Calculated properties

r2SCAN predicts that La2Pt3AgAl4 [P-4m2] has a C11 of 156 GPa, a C12 of 80.5 GPa, a C13 of 105 GPa, a C33 of 147 GPa, a C44 of 39.1 GPa and a C66 of 9.4 GPa.